Formula & Symmetry & Case & Method & Remark & Result \\
\hline
GeTa2O6 & Cc & interstitial O, in the growth that favours it most & r²SCAN with HSE06 band edges & - & formation energy for E$_F$ in the middle of the band gap 1.82 eV \\
α-alumina & - & $\mathrm{Zr_{Al}}$-$\mathrm{Cl_{O}}$ pair & r2SCAN & Cl_O–Zr_Al(-2) has rearranged away from the named sites; the host may rearrange around Cl_O–Zr_Al(-2); some electrons of Cl_O–Zr_Al(-3) may be the host's own & (2-/3-) CTL above the VBM 7.34 eV \\
copper scandium indium oxide Cu$_2$ScInO$_4$ & P$\bar{3}$m1 & $\mathrm{N_{O}}$ center, site 2d at 1/3 2/3 0.41, in the growth that favours it most & r²SCAN with HSE06 band edges & further charges may be stable & formation energy at the VBM for charge state 0 3.76 eV; formation energy at the VBM for charge state -1 4.38 eV \\
Y3TaO7 & C2221 & Y on Ta's site & r²SCAN with HSE06 band edges & - & number of unpaired electrons (q = 0) 0.00; number of unpaired electrons (q = -1) 1; number of unpaired electrons (q = -2) 0.00 \\
La3SbO3 & C2/m & Zr on La's site, site 4i at 0.13 0 0.9, in the growth that favours it most & r²SCAN with HSE06 band edges & further charges may be stable & formation energy for E$_F$ in the middle of the band gap 1.19 eV \\
chalcopyrite beryllium silicon nitride & - & $\mathrm{N_{Si}}$ center & r²SCAN with HSE06 band edges & - & (1+/0) CTL above the VBM 2.91 eV; (1+/0) CTL below the CBM 1.96 eV; (0/1-) CTL above the VBM 3.77 eV; (0/1-) CTL below the CBM 1.09 eV \\
baddeleyite-type hafnium oxide & - & $\mathrm{Sr_{Hf}}$-$\mathrm{Ba_{Hf}}$ pair & HSE06 & - & E$_{bind}$ (($\mathrm{Ba_{Hf}}$–$\mathrm{Sr_{Hf}}$)′′′′ formed from $\mathrm{Ba_{Hf}}$′′ + $\mathrm{Sr_{Hf}}$′′, energy cost of separating the pair) -0.43 eV \\
strontium indium phosphide Sr$_3$In$_2$P$_4$ & Pnnm & $\mathrm{O_{P}}$ center, site 4g at 0.24 0.57 0 & r²SCAN+rVV10 with HSE06 band edges & - & number of unpaired electrons (q = +1) 0.00; number of unpaired electrons (q = 0) 1; number of unpaired electrons (q = -1) 0.00 \\
C16H26Cu2N4O12 & P-1 & (010) surface, ending in H (out of H2O) over half a plane of H, C, HO (out of H2O) and H & r²SCAN+rVV10 & - & Δz of surface H (positive away from the slab center) 0.12 angstrom \\
Ba$_4$SrGa$_5$Sn intermetallic & P$\bar{6}$m2 & (10$\bar{1}$0) slab, top layer 2 Ba, then 2 Ga and, on the other side, top layer Ga, then Ba$_2$Sn & r2SCAN & - & mean surface energy γ 0.66 J/m^2; mean direction-averaged surface stress (tensile positive) 0.6 N/m \\
antifluorite Na2S & Fm-3m & Ni on Na's site & DD-RSH-CAM & - & (1+/0) CTL above the VBM 4.14 eV; (1+/0) CTL below the CBM 0.81 eV \\
magnesium rhodium telluride Mg$_2$Rh$_3$Te & P$\bar{3}$m1 & (10$\bar{1}$0) slab, top layer MgRh, then RhTe & r2SCAN & - & work function φ 3.82 eV \\
GaTeCl & Pnnm & $\mathrm{Te_{i}}$ center, in the growth that favours it most & r²SCAN+rVV10 with HSE06 band edges & further charges may be stable & formation energy at the VBM for charge state -2 6.56 eV \\
lanthanum rhodium oxide La$_3$RhO$_6$ & R$\bar{3}$ & (14$\bar{5}$0) slab, top layer LaO$_2$, then LaRhO$_2$ & r2SCAN & - & surface energy σ 1.22 J/m^2 \\
orthorhombic copper cadmium germanium sulfide & - & $\mathrm{Cr_{Cu}}$ center & HSE06 & - & (1+/0) CTL above the VBM 0.85 eV; (1+/0) CTL below the CBM 0.83 eV \\
Pb$_6$O$_4$(BO$_3$)(NO$_3$) & Pmmn & (001) slab, top layer 2 O, then N, from the bulk band edges & r²SCAN+rVV10 & - & E$_{vac}$ − E$_{CBM}$ 3.43 eV \\
Cu$_2$HfTe$_2$Se & C2/m & $\mathrm{F_{Te}}$ center, site 4i at 0.42 0 0.63 & HSE06 & - & (1+/0) CTL above the VBM 0.82 eV; (1+/0) CTL below the CBM 0.07 eV \\
lanthanum palladium oxide La$_2$Pd$_2$O$_5$ & P4$_2$/m & $\mathrm{Pd_{i}}$ center & HSE06 & further charges may be stable & (3+/2+) CTL above the VBM 0.13 eV; (3+/2+) CTL below the CBM 2.75 eV; (2+/1+) CTL above the VBM 0.80 eV; (2+/1+) CTL below the CBM 2.07 eV; (1+/0) CTL above the VBM 2.14 eV; (1+/0) CTL below the CBM 0.73 eV \\
Gd3Zn11 & Immm & (011) surface, ending in half a plane of Zn over Zn and Zn & r2SCAN & - & Δz of surface Zn (positive away from the slab center) -0.34 angstrom \\
Ni3CdN & Pm-3m & (110) surface, ending in 2 Ni over NiCdN & r2SCAN & - & work function φ 4.45 eV \\
BaSi$_6$N$_8$ & Imm2 & - & r²SCAN with HSE06 band edges & only lower bounds & Fermi-level limit for hole doping measured upward from the top of the valence band 0.57 eV; n-type doping limit (E$_{CBM}$ − E$_F$) 0.05 eV \\
SrCaYRuO$_6$(010) surface & Pc & top layer O, then O and Sr & r2SCAN & - & surface energy σ 1.32 J/m^2 \\
lanarkite-type dilead molybdate(001) surface & - & top layer O, then Mo, from the bulk band edges & r2SCAN & - & ionization potential 7.36 eV \\
orthorhombic SrSnO3 & Pnma & Al on Sn's site & r²SCAN with HSE06 band edges & further charges may be stable & 300 K emission peak width (FWHM) for capture of a CBM electron by the 0 charge state 0.62 eV \\